Compound	Space group	System	Theory	Remark	Result	experiment
monoclinic AlAsO$_{4}$	No. 13	-	HSE06	-	computed band gap 4.7 eV	-
orthorhombic GaCo$_{2}$N$_{3}$	No. 44	-	r²SCAN	-	net moment 0.0 μB/atom	-
trigonal Be$_{2}$SeS	No. 156	-	HSE06 with spin-orbit coupling where it matters, at 300 K	-	density-of-states mass of the holes in HSE06 0.59 mₑ	-
monoclinic TlBO$_{3}$	No. 15	-	HSE06	-	computed least direct gap 2.64 eV; computed band gap with spin-orbit coupling 2.58 eV	-
rhombohedral Al$_{4}$C$_{3}$	-	-	r²SCAN	-	energy of formation -0.2 eV/atom	formation enthalpy = -209 kJ/mol (298 K)
orthorhombic Hf$_{3}$BaSb$_{4}$	No. 69	-	r2SCAN+rVV10	-	bulk modulus 57 GPa	-
trigonal Al$_{2}$Pt$_{3}$Si$_{4}$	No. 164	-	r²SCAN	-	energy of formation -0.7 eV/atom	-
monoclinic MgBi$_{2}$O$_{4}$	No. 12	-	r²SCAN	-	density 7.99 g/cm³; energy above competing phases 49 meV/atom; cohesive energy 4.24 eV/atom	-
orthorhombic TiScYO$_{5}$	No. 62	-	HSE06	-	computed band gap 5.2 eV	-
Pd5AlTe2	I4/mmm	(001) surface	RPBE	-	adsorption energy of H by RPBE 0.18 eV	-
monoclinic AuCuSrO$_{4}$	No. 15	-	HSE06	-	net moment 0.0 μB/atom	-
cubic Ba	No. 229	-	r2SCAN+rVV10	-	density 3.63 g/cm³; cohesive energy 2.23 eV/atom; states at Fermi level 1.137 per eV per atom	density = 3.62 g/cm³ (cubic), cohesive energy = 1.86 eV per atom (0 K)
trigonal MgSb$_{6}$	No. 162	-	r2SCAN+rVV10, with faces that a learned potential relaxed and DFT didn't	-	formation energy of a 5 nm particle, from slabs that a learned potential relaxed and DFT didn't 0.138 eV per atom	-
tetragonal Bi$_{4}$Y$_{2}$O$_{8}$Te	No. 123	-	r2SCAN+rVV10	-	energy of formation -2.1 eV/atom	-
tetragonal Sn$_{7}$Ti$_{8}$TlF$_{48}$	No. 123	-	HSE06	-	computed band gap with spin-orbit coupling 2.14 eV	-
monoclinic Pd$_{4}$Rh$_{2}$Co$_{3}$	No. 12	-	r²SCAN	-	shear modulus 67 GPa; Young's modulus 179 GPa	-
tetragonal Al$_{16}$Pd$_{5}$Ni$_{2}$Sc$_{6}$	No. 139	-	r²SCAN	-	density 4.82 g/cm³; energy above competing phases 9 meV/atom; cohesive energy 4.57 eV/atom; states at Fermi level 0.50 per eV per atom	-
triclinic AuCu$_{5}$Ge$_{5}$BO$_{18}$	No. 1	-	r2SCAN+U	-	bulk modulus 75 GPa	-
orthorhombic NbScY$_{2}$O$_{7}$	No. 74	-	r²SCAN	-	net moment 0.0 μB/atom	-
monoclinic CaBa$_{2}$B$_{2}$N$_{4}$	No. 14	-	HSE06	-	computed band gap with spin-orbit coupling 3.59 eV	-
MnFe4NiAl4	R3m	-	r2SCAN, harmonic	-	lowest optical phonon at Γ (negative if imaginary) by r2SCAN 95 cm⁻¹; highest phonon at Γ without the LO shift by r2SCAN 361 cm⁻¹; lowest phonon among the waves that double the cell (negative if imaginary) by r2SCAN 27 cm⁻¹; top of the phonon spectrum by r2SCAN 375 cm⁻¹	-
monoclinic Cu$_{3}$LiO$_{4}$	No. 10	-	r²SCAN	the magnetic order is undecided	largest atomic moment 0.39 μB; magnetisation 0.00 T; size of the spin polarisation at Fermi level 0.00 %; lead of parallel spins over the best other order -6 meV per magnetic atom	-
monoclinic In$_{2}$C$_{3}$N$_{6}$	No. 12	-	r2SCAN+rVV10	-	energy of formation -0.1 eV/atom	-
Na3RhAu2Sn3	P-62m	-	r²SCAN	-	energy of formation -0.4 eV/atom	-
rhombohedral TaBa$_{2}$SbO$_{6}$	No. 146	-	HSE06	-	computed band gap 3.7 eV	-
rhombohedral BaB$_{2}$O$_{4}$	No. 161	-	r2SCAN+rVV10	-	density 3.92 g/cm³; energy above competing phases 23 meV/atom; cohesive energy 6.67 eV/atom	density = 3.74 g/cm³
Sn4Se3S5	R3m	-	r2SCAN+rVV10	-	net moment 0.0 μB/atom	-
orthorhombic Zn$_{8}$SeS$_{7}$	No. 31	-	HSE06	-	computed band gap with spin-orbit coupling 2.84 eV	-
tetragonal Sr$_{3}$KN$_{8}$	No. 123	-	r2SCAN+rVV10	-	largest atomic moment 0.25 μB; magnetisation 0.04 T; size of the spin polarisation at Fermi level 1 %	-
AcNi2As2	Pnma	(201) surface, no spin	r²SCAN	-	surface energy 1.1 J/m2	-
hexagonal AlMgB$_{4}$	No. 191	-	RPA on RPBE's orbitals, for r2SCAN+rVV10's lowest face	-	surface energy by the RPA 2.00 J/m²	-
rhombohedral Y$_{4}$ON$_{3}$	No. 166	-	r2SCAN+rVV10	-	shear modulus 120 GPa; Young's modulus 291 GPa	-